DFT results

crystal, space group, system, functional, remark, result
WNb3Mo2C3, P3m1, -, DFT-LDA, -, density of states within about 0.2 eV of the Fermi level 0.377 states/eV per atom
ordered Sn0.25Si0.75C, R3m, -, DFT (PBEsol), -, density of states within about 0.2 eV of the Fermi level 0.184 states/eV per atom
Fe2Pt2Co3, I4/mmm, -1.5% biaxial strain in the (100) plane, DFT (PBE), -, "density of states within about 0.2 eV of the Fermi level 1.057 states/eV per atom; spin polarisation near the Fermi level -66.88 %; largest spin moment on one atom 2.745 μB; energy relative to the unstrained cell 6.668 meV/atom; mean in-plane stress, positive in tension -5.653 GPa"
Li2MgPb, Fm-3m, -, rev-vdW-DF2, -, density of states within about 0.2 eV of the Fermi level 0.259 states/eV per atom; mean Fermi velocity 8.515 10⁵ m/s
HfVB2, Pmn2_1, -, r2SCAN meta-GGA, -, density of states within about 0.2 eV of the Fermi level 0.393 states/eV per atom
Mo3C2, P6_3/mmc, -, DFT (PBEsol), -, density of states within about 0.2 eV of the Fermi level 0.582 states/eV per atom
In2AsN, P-4m2, -2% biaxial strain in the (001) plane, DFT (PBEsol), doubtful, density of states within about 0.2 eV of the Fermi level 0.205 states/eV per atom
Zn2Sn2C3, R3m, on the lattice of Zn2Ge2C3, DFT (PBE), -, density of states within about 0.2 eV of the Fermi level 0.152 states/eV per atom